Calculated properties

r²SCAN on r²SCAN+rVV10 geometries run on F-terminated m-HfO₂(1̄11) (18.3 F nm⁻²), I atom (bonded to Hf of the surface) of reacted HfI4 (split into HfI3 (on F) and I (on Hf)), coverage 0.76 per nm² (remark: the surface is metastable, as it has a lower form; other products may be lower) finished: ground-state Bader charge of I = -0.45 e, final-state partial charge on I from Bader analysis, including the charge of the core hole = 0.16 e, adsorbate Bader electron gain in the core-hole state (overstates charge transfer) = 0.32
r²SCAN on r²SCAN+rVV10 geometries run on bare alpha-Al₂O₃ (0001), I atom (in I3Ti; bonded to Ti, and to Al of the surface; one of 3 alike) of reacted TiI4 (split into I3Ti (on Al and O) and I (on Al)), coverage 0.73 per nm² (remark: other products may be lower) finished: ground-state Bader charge of I = -0.60 e
r²SCAN on r²SCAN+rVV10 geometries run on Ru(0001) surface with a 1/4 ML p(2×2) oxygen adlayer in hcp hollow sites, I atom (bonded to Ti, and to Ru of the surface) of intact adsorbed TiI4, coverage 0.99 per nm² (remark: partly dissociated, with a bond stretched by over 18%; at best metastable, as a reacted form is lower; a bond of the surface opens) finished: ground-state Bader charge of I = -0.32 e, final-state partial charge on I from Bader analysis, including the charge of the core hole = 0.05 e, adsorbate Bader electron gain in the core-hole state (overstates charge transfer) = 0.76
r²SCAN on r²SCAN+rVV10 geometries run on OH- and H-passivated Si(100)-2×1 (one of each per dimer, OH lining one side of the row and H the other), I atom (bonded to Hf; one of 4 alike) of intact adsorbed HfI4, coverage 0.85 per nm² finished: ground-state Bader charge of I = -0.50 e, final-state partial charge on I from Bader analysis, including the charge of the core hole = 0.14 e, adsorbate Bader electron gain in the core-hole state (overstates charge transfer) = 0.15, initial-state I 3d5/2 CLS range over like atoms (max − min) = 0.49 eV